Computed values

When SrCaYRuO<sub>6</sub> in P2<sub>1</sub>, No. 4 is calculated with r2SCAN meta-GGA, the atomic volume is 13.2 A^3/atom.